Q: What does rVV10 give for ScHBr$_2$ (No. 194) (lattice fixed to that of LuHBr$_2$)?
A: The avg. NN distance r$_{NN}$ is 2.506 Å and the mean distance between the scandium site and the 3 closest atoms is 2.170 Å.